Calculated properties

- pristine (100) surface of TiN, diethyl disulfide adsorbed, surface cell area 1.16 nm²: rev-vdW-DF2//r2SCAN+rVV10 (remark: not checked against measurements) ΔE_ads for the molecularly adsorbed state (negative = stable) -0.93 eV
- Co(0001) (clean surface), bis(cyclopentadienyl)cobalt adsorbed on a full inhibitor layer of bis(dimethylamino)dimethylsilane (bound by SiMe2(NMe2)2 → SiC6H17N2* + ½ H2; 0.7 per nm²), surface cell area 1.47 nm²: rev-vdW-DF2//r2SCAN+rVV10 (remark: not checked against measurements) ΔE_ads for the molecularly adsorbed state (negative = stable) -1.04 eV